| Crystal | Symmetry | System | Functional | Remark | Net p spin on the atom (in its PAW sphere) [electrons] |
|---|---|---|---|---|---|
| beta-silicon nitride | - | interstitial O paired with Si-site C, charge -1, spin 1/2, about C1 symmetry, nucleus: N with 3 Si at 1.74 Å, 2.77 Å from the atom with the most spin | hybrid DFT (HSE06) | this charge is never the stable one | 0.037 |
| HfZrO4 | Pc | N on O's site, polar orthorhombic phase, Hf and Zr in alternate (001) planes, charge 0, spin 1/2, on the O site with 2 Hf and 1 Zr at a mean 2.11 Å, about C1 symmetry, nucleus: O with 2 Zr at 2.03 to 2.15 Å and 1 Hf at 2.13 Å, 2.82 Å from the atom with the most spin | hybrid DFT (HSE06) | this charge is never the stable one | 0.020 |
| α-quartz SiO2 | P3221 | interstitial Pt, charge -1, spin 1/2, about C1 symmetry, nucleus: O with 2 Si at 1.62 to 1.63 Å and 1 Pt at 2.34 Å, 2.34 Å from the atom with the most spin | hybrid DFT (HSE06) | this charge is never the stable one | 0.014 |
| rutile titanium dioxide | P4₂/mnm | Ti-site Al, charge +1, spin 1, about Cs symmetry, nucleus: O with 1 Al at 1.95 Å and 2 Ti at 2.15 Å, with the most spin, mean of 2 alike | hybrid DFT (HSE06) | - | 0.701 |
| wurtzite zinc oxide | P6₃mc | Zn-site Au, charge +2, spin 1/2, about Cs symmetry, nucleus: O with 3 Zn at 1.95 to 2.06 Å and 1 Au at 2.01 Å, 3.48 Å from the atom with the most spin, mean of 2 alike | hybrid DFT (HSE06) | - | 0.041 |
| Si2N2O | Cmc21 | Zn on Si's site, charge +1, spin 3/2, about C1 symmetry, nucleus: O with 1 Si at 1.58 Å and 1 Zn at 1.81 Å, 2.97 Å from the atom with the most spin | hybrid DFT (HSE06) | not fully relaxed | 0.050 |
| monoclinic hafnium oxide | P2₁/c | Hf-site Si paired with O-site N, charge +2, spin 1/2, on the O site with 3 Hf at a mean 2.08 Å, about C1 symmetry, nucleus: O with 1 N at 1.36 Å and 2 Hf at 2.07 to 2.18 Å, 1.36 Å from the atom with the most spin | hybrid DFT (HSE06) | - | 0.130 |
| α-Al2O3 | R-3c | interstitial H next to interstitial H, charge +1, spin 1/2, about C1 symmetry, nucleus: O with 1 H at 1.06 Å and 4 Al at 1.91 to 2.15 Å, 2.14 Å from the atom with the most spin | hybrid DFT (HSE06) | this charge is never the stable one | 0.088 |
| tetragonal rutile tin dioxide | - | interstitial H paired with a Sn vacancy, charge -2, spin 1/2, about C1 symmetry, nucleus: O with 3 Sn at 2.07 to 2.08 Å, 2.65 Å from the atom with the most spin | hybrid DFT (HSE06) | - | 0.053 |
| IGZO | P2/m | Ga-site Si paired with O-site N, Ga and Zn ordered in rows, charge +1, spin 1/2, on the O site with 2 Ga and 2 Zn at a mean 2.03 Å, about C1 symmetry, nucleus: N with 1 Si at 1.76 Å, 1 Ga at 1.99 Å and 1 Zn at 2.04 Å, part of the defect and with the most spin | hybrid DFT (HSE06) | - | 0.544 |
| rutile germanium dioxide | - | O vacancy paired with O-site N, charge +2, spin 1/2, about C2v symmetry, nucleus: N with 3 Ge at 1.86 to 2.11 Å, part of the defect and with the most spin | hybrid DFT (HSE06) | - | 0.599 |
| HfSiO4 | I41/amd | N on O's site, charge +2, spin 1/2, about C1 symmetry, nucleus: O with 1 Si at 1.60 Å and 2 Hf at 2.14 to 2.31 Å, 2.8 Å from the atom with the most spin | hybrid DFT (HSE06) | a lower, rearranged state exists | 0.022 |